DFT results

## HgGeSe2 (space group Pmn21, No. 31), under biaxial strain of -2.4% in the (001) plane
GGA-PBEsol results
mean in-plane stress σ_∥ (positive = tensile): -0.392 GPa

## MgZnO2 (space group Cm, No. 8), at p = 6 GPa
MACE-MPA-0 (machine-learned potential) results
remark: without LO-TO splitting
highest-frequency Γ mode without LO–TO splitting: 554 1/cm